Task: estimate the HSE06 result for Zn3Be3SiGe5As12 (C2) (remark: doubtful: it includes the strain energy of another functional's geometry).
Answer: energy of mixing from BeZnSi2As4 and BeZnGe2As4 in the C2 structure 0.958 meV/atom

Q: What does HSE06 give for BeZnSiGeAs4 (C2) (remark: doubtful: it includes the strain energy of another functional's geometry)?
A: The energy of mixing from BeZnSi2As4 and BeZnGe2As4 in the C2 structure is 1.266 meV/atom.